DFT results

| Crystal | Symmetry | Theory | Remark | E_mix (ref. NaBe4P3 and NaZn4P3, both R-3m) [meV/atom] |
|---|---|---|---|---|
| Zn3BeNaP3 | Cm | HSE06 | doubtful: it includes the strain energy of another functional's geometry | 43.27 |